{"formula": "Pb3Ge13 (lead germanide)", "sg": "P3m1", "case": "under 2 GPa pressure", "xc": "PBE", "density of states N(E) averaged over approximately EF ± 0.4 eV [states/eV per atom]": 0.172}